{"formula": "Cu2O(100) with 5.6×10¹⁴ cm⁻² bridging OH (copper native oxide model)", "case": "reaction O-H* + AlMe2(OiPr) → O-AlMe2* + iPrOH (AlMe2(OiPr) = isopropoxodimethylaluminium), lateral cell area 1.43 nm², under 10 Pa of gas", "xc": "transition-state theory on HSE06-D3(BJ)//r2SCAN+rVV10", "remark": "r2SCAN+rVV10 missed its lab check on sticking probabilities; includes a rearrangement of the surface", "log10 of the net rate per site in s⁻¹, ignoring competing reactions (150 °C)": 4.4, "log10 of the net rate per site in s⁻¹, ignoring competing reactions (250 °C)": 4.3, "log10 of the net rate per site in s⁻¹, ignoring competing reactions (350 °C)": 4.3, "log10 of the net rate per site in s⁻¹, ignoring competing reactions (450 °C)": 4.3}